According to ωB97M-V//ωB97X-D3(BJ), the S⁻ + WF₂⁺ ion-pair channel of gas-phase WSF₂ under electron impact (remark: not checked against measurements) has a thermochemical threshold energy at 0 K of 11.73 eV.